Compound & Case & Theory & Remark & Cartesian force constant between the bond's two atoms (along the bond) [eV/Å²] \\
\hline
a-InGaZnO₄ terminated by OH at an areal density of 6.9 nm⁻² & band of the O-H stretch of hydrogen-bonded OH bonded to Al and In (one mode per cell) at the reacting site after the step O-AlCl2* + H2O → O-AlCl(OH)* + HCl (earlier: AlCl3 monomer binds at O-H and loses Cl as HCl), 1.2 nm² surface cell & r2SCAN+rVV10 & one small patch, and a learned potential made the glass; noisy force constants; the product may have lower forms & 37.7 \\
uncovered (111) face of rhodium & band of the antisymmetric Hf-Cl stretch of Cl bonded to Hf and Rh (one mode per cell) at the reacting site after the step HfCl4 → HfCl3* + Cl*, 1.0 nm² surface cell & r2SCAN+rVV10 & noisy force constants; the product may have lower forms & 9.8 \\
α-cristobalite SiO₂(101) with a single-silanol density of 4.9 nm⁻² & band of the Si-O stretch of OH bonded to Si and Y (one mode per cell) at the reacting site before the step Y-O-H* + HfCl4 → Y-O-HfCl3* + HCl (earlier: YCp3 binds at O-H and loses Cp as CpH, then H2O replaces the grafted group's Cp with OH, releasing CpH (twice)), 1.6 nm² surface cell & r2SCAN+rVV10 & one OH had gained or lost an atom beforehand, which the equation doesn't show; noisy force constants & 22.9 \\